We ran r²SCAN+rVV10 on a free-standing (011) film of 16 cation layers cut from monoclinic (P21/c) Hf0.5Zr0.5O2 (Hf and Zr in alternate planes, bare) (remark: not checked against measurements) and found that its distance between cation planes 1 and 2, counting from the side with the higher vacuum potential is 1.260 Å, its distance between cation planes 2 and 3, counting from the side with the higher vacuum potential is 2.281 Å, its distance between cation planes 3 and 4, counting from the side with the higher vacuum potential is 1.496 Å, its distance between cation planes 4 and 5, counting from the side with the higher vacuum potential is 2.161 Å, its distance between cation planes 5 and 6, counting from the side with the higher vacuum potential is 1.530 Å and its distance between cation planes 6 and 7, counting from the side with the higher vacuum potential is 2.147 Å.
We ran r²SCAN+rVV10 on an isolated slab with 8 metal-atom layers built from bulk P21/c ZrO2 in the (-101) orientation (2×1 cell, bare) (remark: not checked against measurements) and found that its interlayer spacing between cation layers 1 and 2 (numbered from the surface, averaged over both faces) is 1.739 Å, its interlayer spacing between cation layers 2 and 3 (numbered from the surface, averaged over both faces) is 1.867 Å, its interlayer spacing between cation layers 3 and 4 (numbered from the surface, averaged over both faces) is 2.008 Å and its interlayer spacing between cation layers 4 and 5 (numbered from the surface, averaged over both faces) is 1.913 Å.
We ran r²SCAN+rVV10 on an isolated slab with 10 metal-atom layers built from bulk P21/c HfO2 in the (110) orientation (bare) (remark: not checked against measurements) and found that its interlayer spacing between cation layers 1 and 2 (numbered from the surface, averaged over both faces) is 1.259 Å, its interlayer spacing between cation layers 2 and 3 (numbered from the surface, averaged over both faces) is 2.250 Å, its interlayer spacing between cation layers 3 and 4 (numbered from the surface, averaged over both faces) is 1.436 Å, its interlayer spacing between cation layers 4 and 5 (numbered from the surface, averaged over both faces) is 2.138 Å and its interlayer spacing between cation layers 5 and 6 (numbered from the surface, averaged over both faces) is 1.477 Å.